Task: estimate the r²SCAN+rVV10 result for a Se vacancy with added 2 F near the interface of amorphous Al2O3 on monolayer WSe2 (1.6 Å into the monolayer WSe2 from interface 1) (remark: one site in one model; the passivant doesn't stay bonded at the defect; not checked against measurements).
Answer: binding energy (positive if bound) relative to 2 free F atoms (Fermi level at the CBM of monolayer WSe2) 10.14 eV

Q: What does HISS give for an O vacancy with added 2 F near the interface of SiO2 on relaxed Si0.25Ge0.75(001) (0.0 Å into the a-SiO2 from interface 1) (remark: one site in one model; not checked against measurements)?
A: The total binding energy with respect to 2 isolated F atoms (positive = stable), with the charge state held at 0 is 9.92 eV, the E_b relative to 2 isolated F atoms (E_b > 0 if bound), E_F at the valence band maximum of Si0.25Ge0.75 is 9.92 eV, the binding energy vs. 2 free F atoms (bound if > 0), Fermi energy at the centre of the Si0.25Ge0.75 gap is 9.92 eV and the dissociation energy into 2 free F atoms, Fermi level at the CBM of Si0.25Ge0.75 is 9.92 eV.